gaseous OsMe, name: methylosmium / ωB97M-V//ωB97X-D3(BJ) / Os 6s share of the orbital emptied by vertical ionization: 63 % / Os 5d share of the orbital emptied by vertical ionization: 33 % / root-mean-square radius of the orbital emptied by vertical ionization: 1.6 Å